Calculated properties

With HSE06, we obtain for the Na-N pair (Naᵢ–N_O) in α-quartz SiO₂ (P3₂21) (charge +1, spin 1/2, about C1 symmetry, nucleus: O with 2 Si at 1.59 to 1.62 Å, 2.74 Å from the atom with the most spin) a ¹⁷O isotropic hyperfine coupling constant of -0.92 MHz, a ¹⁷O anisotropic hfi parameter (A∥ − a)/2 of -2.39 MHz, a ¹⁷O quadrupole coupling constant of -4.82 MHz, an EFG asymmetry (V_xx − V_yy)/V_zz of 0.23, a site spin magnetisation (Voronoi-cell integration) of 0.011 electrons and a l = 1 component of the spin population in the atom's PAW sphere of 0.010 electrons.
Calculations on a Zn atom (bonded to 4 O; 2.90 Å from the defect) at an O vacancy (charge 0; the missing O was bonded to 2 Ga and 2 Zn; nearest metals Ga at 1.5 Å, Zn at 1.5 Å, Ga at 1.9 Å, Zn at 2.9 Å and Ga at 3.5 Å) in amorphous gallium-zinc oxide (1:2 Ga:Zn) with r²SCAN (remark: such values missed their lab check; a learned potential made the glass) yield a ⁶⁷Zn quadrupole coupling constant (C_Q) of 33.2 MHz and an electric-field-gradient (EFG) asymmetry η of 0.43.
With r²SCAN, we obtain for a vacant O site near the interface of orthorhombic-phase HfO₂(100) on amorphous Al₂O₃ (0.1 Å into the orthorhombic HfO2 from interface 2, at a site bonded to 1 Al + 2 Hf) (remark: one site in one model; a metastable level in HSE06; the same calculation in HSE06 missed its lab check) a CTL (+2/+1) relative to the o-HfO₂ VBM of 3.78 eV, a CTL (+1/0) relative to the o-HfO₂ VBM of 3.15 eV and a CTL (0/-1) relative to the o-HfO₂ VBM of 4.68 eV.
With r²SCAN+rVV10, we obtain for bulk diffusion of Ag in Cu (remark: the same calculation in r2SCAN missed its lab check) an activation energy for diffusion (including any defect formation energy) of 1.92 eV.
With HSE06-D3(BJ)//r²SCAN+rVV10, we obtain for the etch step *NH2 + *NH → *N + NH3(g) (NH3 forming from NH2 and a neighbouring NH; once the site has reacted with 3 HBr) on bare GaN(10-10) (0.99 nm² cell) (remark: not checked against measurements; a better way to the gas may need less; includes a rearrangement after desorption) an energy required to desorb the volatile reaction product of 1.35 eV.
With optB88-vdW//rev-vdW-DF2, we obtain for Si₂H₆(ads) → SiH₃SiH₂(ads) + H(ads) on acetylacetonate-covered Ru(0001) (2.5 ligands/nm²) (1.59 nm² cell, acac: acetylacetonate) (remark: the same calculation in rev-vdW-DF2 missed its lab check on clean surfaces' barriers; an adsorbate has partly split) a reverse activation barrier from the separately adsorbed products of 0.11 eV.
With r²SCAN ΔSCF on HSE06 geometries, we obtain for an O atom (bonded to 2 Si at 1.62 to 1.65 Å with an angle of 119°; 5.2 Å from the defect's centre; 1.2 Å into the amorphous SiO2 from the interface) at an O vacancy (charge -2; 2.5 Å into the monoclinic HfO2 from the interface) in a stack of monoclinic HfO2(001) on amorphous SiO2 (remark: atoms' shifts narrowly missed their lab check; one small model of the interface) an O 1s core-level shift relative to the same atom in the defect-free structure of -0.45 eV.
Calculations on In at the Hf position (In_Hf) in ferroelectric orthorhombic HfO₂ (net spin 1 μB at charge -2 and 0 μB at charge -3) with DD-r²SCAN (remark: one charge is never the lowest (negative U); the same atoms are lower as another defect; such barriers missed their lab check, and real ones can be far lower) yield an electron capture barrier E_b (classical, CCD, initial charge state q = -2) of 0.02 eV and a Marcus barrier for conduction-band electron capture by the -2 charge state of 0.02 eV.
With harmonic transition-state theory on optB88-vdW//rev-vdW-DF2, we obtain for *HCOOH → *HCOO + *H on CH₂CHCH₂*-precovered Rh(211), 2.8 CH₂CHCH₂* nm⁻² (1.07 nm² cell) (remark: the same calculation in rev-vdW-DF2 missed its lab check on clean surfaces' barriers; any barrier to entering the layer is left out) a log10 of the unblocked reaction probability per gas-surface encounter at 300 °C (no blocking by the layer) of 0.0.
With TASK, we obtain for interstitial O near the Al₂O₃/Al₀.₂₅Ga₀.₇₅N(0001) interface (0.9 Å into the amorphous Al2O3 from interface 1, the Ga face, (0001), of Al0.25Ga0.75N against Al2O3, bonded to 3 Al at charge +1, bonded to 3 Al at charge -2) (remark: one site in one model; one charge is only metastable; the glass itself may hold the carrier; the defect moves or rebonds away from this site; its depth differs with its charge; the same calculation in HSE06 missed its lab check) a Fermi level position above the Al₀.₂₅Ga₀.₇₅N VBM where the stable charge state changes between +1 and 0 of -0.10 eV.
With PBEsol, we obtain for the band of the Ti-F stretch of F bonded to Ti (one mode per cell) on fluorinated rutile TiO2(110), with 5.2 terminal F and 5.2 bridging F per nm² (1.1 nm² cell) (remark: one of several forms of this termination) an average length of the stretching bonds of 1.754 Å.
With PBEsol on HSE06 geometries, we obtain for the Hf-Ca pair (Hf_Y–Ca_Y) in bixbyite Y₂O₃ (charge -1, spin 1/2, on the Y site with 6 O at a mean 2.28 Å and the Y site with 6 O at a mean 2.28 Å, about C1 symmetry, nucleus: Y with 6 O at 2.27 to 2.35 Å, with the most spin) (remark: hardly checked against measurements for such a metal; the orbital term is left out, and may be large; the isotropic part lacks core polarization) an isotropic hyperfine constant a of yttrium-89 of -50.3 MHz and an anisotropic ⁸⁹Y hyperfine parameter b (A∥ = a + 2b) of -1.87 MHz.
With optB88-vdW//rev-vdW-DF2, we obtain for the reaction PH2* → PH* + H* on Pt(111) (remark: the same calculation in rev-vdW-DF2 missed its lab check) an activation energy (E_a) relative to the adsorbed reactant state of 0.26 eV.
With ωB97M-V//r²SCAN+rVV10, we obtain for the reaction Li* + F* + iPrOH(g) → Li vacancy + Li(OiPr)(g) + HF(g) at a top Li atom (originally bonded to 5 F) on (100) LiF (1.18 nm² cell) (remark: r2SCAN+rVV10 missed its lab check on which materials etch) a net reaction energy per atom removed of 4.79 eV.
Calculations on K at the Si position (K_Si) in 4H-SiC (P6₃mc) (4H polytype, quasi-cubic (k) Si site, charge +1, 2 unpaired electrons) with HSE06 (partly with r²SCAN force constants) + T-matrix (remark: not checked against measurements; the defect's scattering is probably a little low; a charged defect's resonance can depend on the cell's size; leaves out scattering by the defect's spin or reorientation; from a small supercell, whose images affect the defect strongly) yield a lowest resonance frequency in phonon scattering from the phase shifts, including broad resonances of 4.5 THz.
With r²SCAN+rVV10, we obtain for Lu:Hf₀.₅Zr₀.₅O₂ in the antipolar Pbca phase, 6.25 cation% Lu, with compensating V_O on 1.56% of O sites (clamped to the polar phase's (111) plane at +2% biaxial strain, in its own lowest orientation, one quasi-random Hf15Zr15Lu2O63 cell) a V/N_cation of 34.34 Å3 and a mean of the two in-plane normal stresses (positive in tension) of 7.4 GPa.
With r²SCAN+rVV10, we obtain for initially bare rutile SnO2(110), after replacing 1.6 O per nm² by S (1.29 nm² cell) (remark: sensitive to the slab's thickness) a VBM of the upper half of the slab vs. vacuum of -7.14 eV and a lowest unoccupied eigenvalue of the upper half of the slab, aligned to the vacuum level of -6.44 eV.
Calculations on N in an interstitial position (Nᵢ) in ZnO (charge 0, spin 1/2, about Cs symmetry, nucleus: Zn with 1 N at 1.93 Å and 3 O at 1.96 to 1.97 Å, 1.93 Å from the atom with the most spin) with r²SCAN on HSE06 geometries yield a zinc-67 nuclear quadrupole coupling constant (NQCC) of -11.3 MHz and a site spin magnetisation (Voronoi-cell integration) of 0.005 electrons.
Calculations on *BH₃ → *BH₂ + *H on N(CH₃)₂*-precovered Mo(110), 4.5 N(CH₃)₂* nm⁻² (1.12 nm² cell) with RPBE//rev-vdW-DF2 (remark: the layer rearranges into a higher form than its reference, and a lower one may exist) yield an activation energy (E_a) relative to the adsorbed reactant state of 0.13 eV, a reverse activation barrier from the separately adsorbed products of 0.39 eV and a transition-state energy relative to that on the clean surface, both referenced to the gas phase of 0.78 eV.
With r²SCAN+rVV10, we obtain for the reaction N-ZrCl(NH2)2* + NH3 → N-Zr(NH2)3* + HCl (co-reactant's ligand exchange; following N-H* + ZrCl4 → N-ZrCl3* + HCl and then N-ZrCl3* + NH3 → N-ZrCl2(NH2)* + HCl and then N-ZrCl2(NH2)* + NH3 → N-ZrCl(NH2)2* + HCl; the grafted Zr is bonded to one N and three NH2 of the surface) on β-Si₃N₄(0001) slab with 6.0 NH₂ and 6.0 NH surface sites per nm² (1.50 nm² cell) a computed energy gap of the unreacted thin slab including surface states of 3.96 eV and a computed thin-slab band gap including surface states after the reaction and removal of any gaseous product of 3.61 eV.
Calculations on CH₃NH₂ adsorbate on D0₂₃-type ZrAl₃(110), Al termination with RPBE//rev-vdW-DF2 (remark: the same calculation in rev-vdW-DF2 missed its lab check) yield a binding energy to the surface (negative if bound) of -0.68 eV and a formation energy w.r.t. CH₄(g) + NH₃(g) + H₂(g) of 0.48 eV.
Calculations on Sb migration by the vacancy mechanism in TiTaN2 (I41/amd) (an ordered alloy, on N's site, paired with a vacancy of N) with optB86b-vdW on r²SCAN geometries (remark: the same calculation in r2SCAN missed its lab check; diffusion in real samples may be far faster) yield an activation energy of diffusion with equilibrium vacancies, referenced to N₂ of 4.28 eV.
Calculations on the etch step (*F)2GaF2 → the surface without it + GaF3(g) (GaF3 leaving; once the site has reacted with 3 F2) on clean (110) surface of GaSb (1.58 nm² cell) with RPBE//r²SCAN+rVV10 (remark: not checked against measurements; other bonds change too) yield a ΔE to the separated products of 0.92 eV.
With r²SCAN on HSE06 geometries, we obtain for the Zn-S pair (Zn_Si–S_Si) in Si (charge +1, spin 1/2, about Cs symmetry, nucleus: Si with 4 Si at 2.35 to 2.37 Å, 2.36 Å from the atom with the most spin, mean of 2 alike) (remark: probably depends on the cell's size; the isotropic part lacks core polarization) an A_iso(²⁹Si) of -9.02 MHz and a silicon-29 dipolar hyperfine coupling constant (A∥ − A_iso)/2 of -4.57 MHz.
Calculations on H interstitial in amorphous In-Ga-Zn-O (In:Ga:Zn = 1:1:2) (162-atom sample no. 5) with HISS + transition-state theory with r²SCAN prefactors (remark: a learned potential made the glass; the activation energy is too high, to judge by measurements) yield a log₁₀(D / cm² s⁻¹) in charge state +1 at 100 °C of -19.7 and a log₁₀(D / cm² s⁻¹) in charge state +1 at 200 °C of -15.8.
Calculations on Hg on Al's site in wurtzite AlN (P63mc) (charge +1, spin 1, about Cs symmetry, nucleus: N with 3 Al at 1.89 to 1.92 Å and 1 Hg at 2.26 Å, with the most spin, mean of 2 alike) with PBEsol on HSE06 geometries yield an isotropic part of the nitrogen-14 hyperfine tensor of 5.13 MHz, an axial part b of the ¹⁴N hyperfine interaction (A∥ = a_iso + 2b) of 9.42 MHz, a ¹⁴N nuclear quadrupole coupling constant of 4.35 MHz and a site spin magnetisation (Voronoi-cell integration) of 0.413 electrons.
With r²SCAN+rVV10, we obtain for a free-standing (100) film of 8 cation layers cut from tetragonal (P42/nmc) ZrO2 (indexed on a 3.6 × 3.6 × 5.2 Å cell, 2×1 cell, bare) (remark: not checked against measurements; it may have no barrier to the lower form; only metastable) an average Bader charge per cation in cation layer 1 from the higher-E_vac surface of 2.58 e, an average Bader charge per cation in cation layer 2 from the higher-E_vac surface of 2.66 e, an average Bader charge per cation in cation layer 3 from the higher-E_vac surface of 2.68 e, an average Bader charge per cation in cation layer 4 from the higher-E_vac surface of 2.69 e, an average Bader charge per cation in cation layer 5 from the higher-E_vac surface of 2.69 e and an average Bader charge per cation in cation layer 6 from the higher-E_vac surface of 2.69 e.
Calculations on the removal of one surface atom as IrBr(g) on Br/Ir(100) with 13.6 Br atoms nm⁻² adsorbed on the originally clean surface (1.18 nm² cell) with RPBE//r²SCAN+rVV10 (remark: not checked against measurements; a rebuilt layer, which a real surface needn't reach; an upper bound) yield a removal energy at the easiest site found, with any ligands taken from the surface of 4.48 eV.
With r²SCAN, we obtain for the 12 O atoms (those within 4 Å of the defect) at an O vacancy (charge 0; the missing O was bonded to 1 In and 2 Ga; nearest metals In at 1.5 Å, Ga at 1.8 Å, Ga at 2.5 Å, Ga at 3.0 Å and Ga at 3.6 Å) in amorphous indium-gallium oxide (1:1 In:Ga) (remark: not checked against measurements; a learned potential made the glass) a site-averaged initial-state O 1s CLBE shift relative to the same sites without the defect of 0.15 eV.
With optB88-vdW//rev-vdW-DF2, we obtain for the Co(CH₂CHCH₂)(CO)₃* → Co(CH₂CHCH₂)(CO)₂* + CO* step on a mixed Co/Si-terminated CoSi(100) slab carrying 6.4 co-adsorbed Cl per nm² (1.56 nm² cell) (remark: the same calculation in rev-vdW-DF2 missed its lab check on clean surfaces' barriers; the barrier may be too high, as the path starts above the reactants' lowest state; the saddle has no imaginary mode on a rigid slab; the surface itself rearranges; the layer rearranges into a higher form than its reference, and a lower one may exist; the clean surface's value is doubtful) a transition-state energy relative to that on the clean surface, both referenced to the gas phase of 1.98 eV.
With r²SCAN with semicore states, we obtain for an In atom (bonded to 5 O at 2.04 to 2.21 Å) in non-crystalline In–Ga–Zn oxide with [In]:[Ga]:[Zn] = 3:1:1 (defect-free, quenched sample 6) (remark: such values missed their lab check, which had only other elements; a learned potential made the glass) a quadrupole coupling constant C_Q of ¹¹⁵In of 164 MHz.
With DD-PBE0 on HSE06 geometries, we obtain for Al on Hf's site next to Al on Zr's site in HfZrO4 (Pc) (polar orthorhombic phase, Hf and Zr in alternate (001) planes, charge -1, spin 1/2, about C1 symmetry, nucleus: Hf with 7 O at 2.00 to 2.42 Å, 2.42 Å from the atom with the most spin) (remark: this charge is never the stable one) a site spin magnetisation (Voronoi-cell integration) of -0.007 electrons.